First-principles data

Task: estimate the DFT-LDA result for trigonal ordered PtSe1.5Te0.5 (P3m1).
Answer: atomic volume 21.1 Å³/atom